{"formula": "monoclinic Ba5Bi2O10", "sg": "Cc", "xc": "r2SCAN", "1D u_rms(Ba) at 298 K [Å]": 0.111, "1D u_rms(Bi) at 298 K [Å]": 0.081, "1D u_rms(O) at 298 K [Å]": 0.128}
{"formula": "tetragonal ordered Mg0.75Zn0.25O", "sg": "P4/mmm", "xc": "r2SCAN", "1D u_rms(Mg) at 0 K [Å]": 0.047, "1D u_rms(Zn) at 0 K [Å]": 0.039, "1D u_rms(O) at 0 K [Å]": 0.052}
{"formula": "rhombohedral BiScO3 (bismuth scandate)", "sg": "R3c", "xc": "r2SCAN", "refractive index for light polarized perpendicular to the c axis": 2.354, "refractive index n_c (E ∥ c)": 2.284}
{"formula": "rhombohedral AlCr2VO6", "sg": "R3", "xc": "r2SCAN+U", "rms thermal displacement of O atoms parallel to c at 298 K [Å]": 0.065, "rms thermal displacement of O atoms normal to the c axis at 298 K [Å]": 0.061}
{"formula": "triclinic ordered Ge0.3125Si0.6875", "sg": "P1", "case": "n-type carriers", "xc": "r2SCAN + spin-orbit coupling", "remark": "The undoped crystal's own electrons and holes change the coefficient by 10 μV/K or more up to 10¹⁹ per cm³ at 900 K, and the second set's often at heavier doping and lower temperature too. Those values hang on the gap, and on giving electrons and holes the same relaxation time. r2SCAN usually makes a gap too narrow. HSE06 gives these bands a gap of 1.03 eV", "Seebeck coefficient S at T = 300 K and doping concentration 1e+18 cm⁻³ [μV/K]": -505, "Seebeck coefficient S at T = 300 K and doping concentration 1e+19 cm⁻³ [μV/K]": -309, "Seebeck coefficient S at T = 300 K and doping concentration 1e+20 cm⁻³ [μV/K]": -129, "Seebeck coefficient S at T = 300 K and doping concentration 1e+21 cm⁻³ [μV/K]": -37}
{"formula": "gamma-Ge3N4", "sg": "Fd-3m", "case": "holes", "xc": "HSE06 + spin-orbit coupling", "(PF/τ)_max (300 K) [×10¹⁰ W/(m K² s)]": 74, "(PF/τ)_max (600 K) [×10¹⁰ W/(m K² s)]": 100, "(PF/τ)_max (900 K) [×10¹⁰ W/(m K² s)]": 110}
{"formula": "monoclinic Cu2ZnSiSe3S", "sg": "Cm", "case": "for T = 600 K", "xc": "r2SCAN", "κ_L along a in a single 100 nm grain [W m⁻¹ K⁻¹]": 1.5, "lattice thermal conductivity along the b axis within a single 100 nm grain [W m⁻¹ K⁻¹]": 1.5, "grain-interior phonon thermal conductivity parallel to c at 100 nm grain size [W m⁻¹ K⁻¹]": 1.4}
{"formula": "orthorhombic Y3O4Br", "sg": "Cmcm", "xc": "HSE06", "high-frequency dielectric constant": 3.62, "refractive index (RI)": 1.90, "birefringence δ": 0.018, "sub-bandgap reflectance": 0.097, "electronic polarizability α_e [Å³ per formula unit]": 15.4}